Calculated properties

Calculations on LiHfPtGa (F-43m) with TASK yield a hole effective mass (harmonic mean over directions) of 0.532 m_e.
With DFT-PBEsol, we obtain for Rb2Na4Ag2SO3 (Pm) a hole effective mass (harmonic mean over directions) of 1.887 m_e, a G_VRH of 12.98 GPa, a Hill-averaged Young's modulus of 33.90 GPa, a frequency of the highest optical mode at Γ in the computed cell of 578.1 1/cm, a VRH Poisson's ratio of 0.306 and a polycrystalline P-wave velocity of 3.574 km/s.
With optPBE-vdW, we obtain for BeZn4S4Se (Imm2) a hole effective mass (harmonic mean over directions) of 0.433 m_e.
Calculations on Ba2CaMg6Sb6 (P-31m) with DFT-PBEsol yield a hole effective mass (harmonic mean over directions) of 0.221 m_e, a G_VRH of 25.81 GPa, a Hill-averaged Young's modulus of 63.76 GPa, a frequency of the highest optical mode at Γ in the computed cell of 247.3 1/cm, an enthalpy of mixing ΔH_mix from the P-3m1 end members CaMg2Sb2 and BaMg2Sb2 of 13.16 meV per atom and a VRH Poisson's ratio of 0.235.
Calculations on Pb4CdTeSe4 (I4/m) with DFT (r2SCAN) yield a hole effective mass (harmonic mean over directions) of 0.320 m_e and a frequency of the highest optical mode at Γ in the computed cell of 133.8 1/cm.
With DFT (r2SCAN), we obtain for MgPbAsP (I2_12_12_1) a hole effective mass (harmonic mean over directions) of 0.143 m_e.
With r2SCAN+rVV10+SOC, we obtain for SrGaAlS4 (P4/nbm) a hole effective mass (harmonic mean over directions) of 0.894 m_e.
With DFT (r2SCAN), we obtain for ordered CuAlSe0.5S1.5 (C2) a hole effective mass (harmonic mean over directions) of 0.716 m_e, a frequency of the highest optical mode at Γ in the computed cell of 436.6 1/cm and an enthalpy of mixing ΔH_mix from the I-42d end members CuAlSe2 and CuAlS2 of 5.323 meV per atom.